At the HSE06 on r²SCAN geometries level, an O atom (bonded to 3 Ga at 1.83 to 1.96 Å) in amorphous In-Ga-Zn-O (In:Ga:Zn = 1:4:1) (pristine, quenched model 8) (remark: such values missed their lab check; a learned potential made the glass) shows a quadrupole coupling C_Q of ¹⁷O of 4.84 MHz.

According to r²SCAN, an O atom (bonded to 1 In, 2 Ga and 1 Zn; 3.43 Å from the defect) at an O vacancy (charge +2; the missing O was bonded to 2 Ga and 2 Zn; nearest metals Zn at 2.1 Å, Ga at 2.5 Å, Zn at 2.5 Å, Ga at 3.3 Å and Ga at 3.3 Å) in amorphous In-Ga-Zn-O (In:Ga:Zn = 1:3:6) (remark: such values missed their lab check; a learned potential made the glass; includes a lasting rearrangement of the glass) has a quadrupole coupling C_Q of ¹⁷O of -1.44 MHz and a field-gradient asymmetry η of 0.58.

At the LAK on r²SCAN geometries level, an O atom (bonded to 3 Ga; to 3 Ga and 1 Zn without the defect; 2.78 Å from the defect) at an O vacancy holding one H (charge -1; as H on metal; the missing O was bonded to 1 Ga and 3 Zn; nearest metals Zn at 1.7 Å, Zn at 1.9 Å, Ga at 2.2 Å, Zn at 2.6 Å and Ga at 3.2 Å) in amorphous gallium zinc oxide with an atomic Ga:Zn ratio of 1:1 (remark: such values missed their lab check; a learned potential made the glass; metals trap two of the electrons) shows a quadrupole coupling C_Q of ¹⁷O of 3.94 MHz.

According to r²SCAN, an O atom (bonded to 3 Ga; 3.24 Å from the defect) at an O vacancy (charge 0; the missing O was bonded to 3 Ga; nearest metals Ga at 1.6 Å, Ga at 1.6 Å, Ga at 2.7 Å, Ga at 3.1 Å and Ga at 3.6 Å) in Ga2O3 in the amorphous phase (remark: such values missed their lab check; a learned potential made the glass) has a quadrupole coupling C_Q of ¹⁷O of 6.50 MHz and a field-gradient asymmetry η of 0.78.

At the HSE06 on r²SCAN geometries level, an O atom (of a hydroxyl; neighbours Zn at 2.11 Å (which has 5 O), In at 2.15 Å (5 O); H at 0.968 Å; 0.97 Å from the defect) at interstitial H (charge -1; as a hydroxyl; nearest metals In at 2.7 Å, Zn at 2.7 Å, Ga at 2.8 Å, Zn at 2.8 Å and Zn at 3.3 Å) in amorphous In-Ga-Zn-O (In:Ga:Zn = 5:1:6) (remark: such values missed their lab check; a learned potential made the glass; it may ionize in a larger cell; metals trap two of the electrons, and in HSE06 such forms are almost never as stable as charge +1) shows a quadrupole coupling C_Q of ¹⁷O of -6.60 MHz and a field-gradient asymmetry η of 0.40.

According to r²SCAN, an O atom (bonded to 2 In and 1 Ga; to 2 In and 2 Ga without the defect; 3.47 Å from the defect) at an O vacancy (charge +2; the missing O was bonded to 1 In, 2 Ga and 1 Zn; nearest metals In at 2.3 Å, Zn at 2.4 Å, Ga at 2.6 Å, Ga at 2.7 Å and Ga at 3.1 Å) in amorphous In-Ga-Zn-O (In:Ga:Zn = 3:2:1) (remark: such values missed their lab check; a learned potential made the glass) has a quadrupole coupling C_Q of ¹⁷O of 4.28 MHz and a field-gradient asymmetry η of 0.81.

At the HSE06 on r²SCAN geometries level, an O atom (bonded to 2 In, 1 Ga and 1 Zn; 3.22 Å from the defect) at an O vacancy holding one H (charge +1; as H on metal; the missing O was bonded to 1 In and 2 Ga; nearest metals Ga at 1.6 Å, In at 2.5 Å, Ga at 2.8 Å, Ga at 2.8 Å and In at 3.2 Å) in amorphous In-Ga-Zn oxide (In:Ga:Zn = 2:3:1) (remark: such values missed their lab check; a learned potential made the glass; includes a lasting rearrangement of the glass) shows a quadrupole coupling C_Q of ¹⁷O of 3.73 MHz.

At the HSE06 on r²SCAN geometries level, an O atom (bonded to 3 Ga; 3.68 Å from the defect) at an O vacancy (charge +2; the missing O was bonded to 3 Ga; nearest metals Ga at 2.0 Å, Ga at 2.2 Å, Ga at 2.3 Å, Ga at 3.2 Å and In at 3.5 Å) in amorphous indium gallium oxide with an atomic In:Ga ratio of 1:1 (remark: such values missed their lab check; a learned potential made the glass) shows a quadrupole coupling C_Q of ¹⁷O of 5.25 MHz.

According to r²SCAN, an O atom (bonded to 3 In and 1 Ga; 3.48 Å from the defect) at interstitial H (charge -1; as H on metal; nearest metals In at 1.8 Å, In at 1.9 Å, In at 2.9 Å, In at 3.2 Å and In at 3.3 Å) in amorphous indium gallium oxide with an atomic In:Ga ratio of 3:1 (remark: such values missed their lab check; a learned potential made the glass; usually not the lowest form at this charge) has a quadrupole coupling C_Q of ¹⁷O of 1.54 MHz and a field-gradient asymmetry η of 0.78.

At the r²SCAN level, an O atom (bonded to 1 Ga and 3 Zn; 3.40 Å from the defect) at an O vacancy (charge 0; the missing O was bonded to 1 Ga and 3 Zn; nearest metals Zn at 1.5 Å, Ga at 1.7 Å, Zn at 2.2 Å, Zn at 2.2 Å and Zn at 3.3 Å) in amorphous gallium zinc oxide with an atomic Ga:Zn ratio of 1:2 (remark: such values missed their lab check; a learned potential made the glass) shows a quadrupole coupling C_Q of ¹⁷O of 3.52 MHz and a field-gradient asymmetry η of 0.49.

At the LAK on r²SCAN geometries level, an O atom (bonded to 4 Zn; 3.86 Å from the defect) at an O vacancy holding one H (charge +1; as H on metal; the missing O was bonded to 5 Zn; nearest metals Zn at 2.1 Å, Zn at 2.1 Å, Zn at 2.4 Å, Zn at 2.4 Å and Zn at 2.8 Å) in amorphous gallium zinc oxide with an atomic Ga:Zn ratio of 1:5 (remark: such values missed their lab check; a learned potential made the glass) shows a quadrupole coupling C_Q of ¹⁷O of 2.27 MHz.

According to r²SCAN, an O atom (bonded to 4 In; 3.55 Å from the defect) at an O vacancy with one H 2.3 Å away (charge -1; as H on metal; the missing O was bonded to 1 In and 2 Ga; the metals nearest to the vacant site are Ga at 1.7 Å, In at 1.7 Å, Ga at 2.2 Å, Zn at 3.2 Å and In at 3.2 Å) in amorphous In-Ga-Zn-O (In:Ga:Zn = 2:1:1) (remark: such values missed their lab check; a learned potential made the glass; it may ionize in a larger cell; metals trap two of the electrons, and in HSE06 such forms are almost never as stable as charge +1) has a quadrupole coupling C_Q of ¹⁷O of -2.54 MHz and a field-gradient asymmetry η of 0.10.